{"compound": "TaVB4", "space_group": "P6/mmm", "method": "r2SCAN meta-GGA", "density [g cm⁻³]": 9.01, "E_coh [eV per atom]": 6.96, "total density of states (TDOS) at E_F [per eV per atom]": 0.37}
{"compound": "SiB2O5", "space_group": "Cc", "method": "HSE06 hybrid DFT", "calculated bandgap energy [eV]": 7.2}